{"formula": "amorphous phase of Co65Al35", "case": "melt-quenched, begun with parallel moments, atoms at rest, two spin channels in parallel", "xc": "LDA + Kubo-Greenwood on PBEsol geometries", "remark": "the same calculation in PBEsol missed its lab check on glasses; spin mixing could raise it; one sample is partly crystalline; a learned potential made the glass", "zero-temperature resistivity [μΩ-cm]": 119}
{"formula": "zinc-blende SiGe", "sg": "F-43m", "case": "interstitial Ge, an ordered alloy, charge 0, atom: Ge with 3 Ge at 2.43 to 2.63 Å and 4 Si at 2.49 to 2.92 Å, part of the defect", "xc": "HSE06 ΔSCF on r2SCAN geometries", "remark": "such values missed their lab check; metastable, as the same atoms form a lower defect; one k-point can split like atoms by about 0.3 eV", "Ge 2p core-level binding energy shift from the defect-free crystal [eV]": -0.07}